First-principles data

Calculations on B$_5$O$_6$Cl$_3$ (R-3c, rhombohedral) with HSE yield a calculated lowest direct bandgap of 6.29 eV, a D$_{calc}$ of 1.72 g/cc and an energy relative to the most stable decomposition products of 25 meV/atom.

With r²SCAN, we obtain for the Sm$_4$Re$_3$Al$_5$(100) surface (C222$_1$, orthorhombic) a workfunction of 4.0 eV.

Calculations on Sn$_2$SbTe (R-3m, rhombohedral) with r2SCAN+rVV10 yield a modulus of elasticity in shear of 15 GPa and a Young's modulus E of 40 GPa.

With r2SCAN+rVV10, we obtain for WSiO$_5$ (I4/m, tetragonal) a mean atomic volume of 13 Å^3/atom.

Calculations on the Ti$_4$F$_{15}$(20-1) surface (P2$_1$, monoclinic) with r2SCAN+U+rVV10 yield a surface energy per unit area of 0.2 J/m².

Calculations on Zn9In14Te6Se24 (C2) with r2SCAN+rVV10 yield a mean atomic volume of 28 Å^3/atom.

Calculations on Ca$_7$Bi$_2$TeI$_6$ (P-31m, trigonal) with HSE yield a calculated energy band gap of 2.1 eV.

With r²SCAN, we obtain for NaPd$_7$CdTlB$_2$ (Pmma, orthorhombic) a D$_{calc}$ of 9.99 g/cc, an energy relative to the most stable decomposition products of 67 meV/atom, a cohesion energy of 4.06 eV per atom and a DOS at E$_F$ of 0.35 per eV per atom.

With DFT (r2SCAN), we obtain for MnGeO4 (I41md) (start: r²SCAN) a starting DFT (r2SCAN) gap for G0W0 of 1.39 eV.

With r²SCAN, we obtain for NiPd$_4$Pt$_2$ (I4/mmm, tetragonal) a K$_0$ of 208 GPa.

Calculations on Ta$_{12}$Sb$_3$Se$_2$ (Cmmm, orthorhombic) with r²SCAN yield a D$_{calc}$ of 12.62 g/cc, an energy relative to the most stable decomposition products of 157 meV/atom, a cohesion energy of 6.51 eV per atom and a DOS at E$_F$ of 0.78 per eV per atom.

Calculations on HfOTe (P4/nmm) with r²SCAN yield a calculated energy band gap of 1.1 eV.

With r2SCAN+rVV10, we obtain for the Mn$_3$PdO$_8$·4H$_2$O(001) surface (P-1, triclinic) a depth of the valence band maximum below the vacuum level in semilocal DFT of 7.88 eV and a χ (semilocal DFT) of 6.30 eV.

With r2SCAN+rVV10, we obtain for Na3Ti8B18 (R-3m) a calculated energy band gap of 0.0 eV.

Calculations on Cs$_3$Pt (P6$_3$/mcm, hexagonal) with r2SCAN+D3 yield a mean atomic volume of 75 Å^3/atom.

Calculations on the (10-14) surface of RbYO2 (R-3m) with r²SCAN yield an E$_{vac}$ − E$_{VBM}$ of 3.8 eV.

With r²SCAN, we obtain for the (101) surface of Cd5OS4 (I-4m2) a surface energy per unit area of 0.6 J/m².

With r²SCAN, we obtain for CsNiCuP$_2$ (I-4m2, tetragonal) a net magnetic moment μ of 0.0 μB/atom.

With r²SCAN, we obtain for the Cu$_2$S$_3$(01-12) surface (P3m1, trigonal) a surface energy per unit area of 0.3 J/m².

Calculations on the (11-1) surface of MnSn2S2Cl2 (C2/m) with r2SCAN+rVV10 yield a surface energy per unit area of 0.3 J/m².

Calculations on Hf$_2$Sb (I4/mmm, tetragonal) with GGA-PBEsol yield a mean atomic volume of 21 Å^3/atom.

With r²SCAN, we obtain for a (001) slab of orthorhombic Ni4Cu3NdO12 (Immm, orthorhombic) a workfunction of 4.8 eV.

Calculations on the Rb$_2$HgCd$_2$Te$_4$(123) surface (Ibam, orthorhombic) with r2SCAN+rVV10 yield a surface energy per unit area of 0.3 J/m².

Calculations on the Ba$_3$V$_4$O$_{13}$(20-1) surface (C2/c, monoclinic) with r²SCAN yield a surface energy per unit area of 0.5 J/m².